Zn3STe2 (space group Cc) by DFT-HSE06 → volume 25.7 Å³ per atom
HfWSi (space group Pnma), Zn_W defect, 1/8 substitution by DFT-r2SCAN → lattice constant a 6.853 Å, lattice constant b 3.545 Å, lattice constant c 8.112 Å, mean distance from the doped site to its 6 nearest neighbours 2.644 Å, change in volume per atom -0.099 %
sulphotsumoite (Bi3Te2S), Pt_Bi defect (next to 3 S), 1/18 substitution by DFT-HSE06 (remark: doubtful: it includes the strain energy of another functional's geometry) → substitution energy 1.41 eV
PtCu3Al (space group R3m), neutral V_Cu defect (next to 3 Al and 9 Cu), relative to the pure elements, supercell of 35 atoms by PET-OMat-S (machine-learned potential) → defect formation energy 1.16 eV
AgHg2InSe3S (space group Cm) by DFT-r2SCAN → volume 27.9 Å³ per atom
ZnVO3(001) slab (space group Pnma), 5.0 Å thick film by DFT-r2SCAN → surface energy 1.11 J/m²
Al4PAs3 (space group P3m1) by DFT-HSE06 → volume 22.3 Å³ per atom
AgCl(11-20) slab (space group R3m), 4.2 Å thick film by HISS → calculated band gap 4.10 eV [observed: bulk AgCl (rock-salt, Fm-3m): band gap 3.2 eV (300 K, indirect)]
ZnNiGaO4 (space group Imma) by DFT-PBEsol → density of states within about 0.4 eV of the Fermi level 0.276 states/eV per atom, spin polarisation near the Fermi level 76.43 %, largest spin moment on one atom 0.749 μB
K2Mo3As3 (space group P-6m2), W_Mo defect (site 2 of 2), 1/12 substitution by DFT-HSE06 (remark: doubtful: the cell isn't fully relaxed) → substitution energy 0.36 eV
CuBC4N4 (space group P-43m) by HSE12s → calculated widest gap near the Fermi level 5.206 eV, calculated gap between filled and empty levels 5.206 eV
WMoS2Te2 (space group Pm), neutral V_W defect (site 1 of 2), relative to the pure elements, supercell of 24 atoms by r2SCAN+rVV10 → defect formation energy 3.52 eV
delafossite CuInO2 (space group R-3m), Y substituting for In, 1 in 7 by DFT-PBEsol → lattice constant a 3.339 Å, lattice constant c 17.22 Å, mean distance from the doped site to its 6 nearest neighbours 2.258 Å, change in volume per atom 1.601 %
Nb2MnPd (space group P4/mmm), Cu_Pd defect, 1/8 substitution by DFT-PBEsol → density of states within about 0.4 eV of the Fermi level 0.857 states/eV per atom
CsAgZrF6 (space group P312), neutral O_i defect, relative to the pure elements, supercell of 27 atoms by MS-B86bl (remark: doubtful: it includes the strain energy of another functional's geometry) → defect formation energy 1.64 eV
Mg3BN3 (space group P63/mmc), Se substituting for B, 1 in 8 by DFT-r2SCAN → lattice constant a 3.549 Å, lattice constant c 16.13 Å, mean distance from the doped site to its 2 nearest neighbours 1.779 Å, change in volume per atom 1.520 %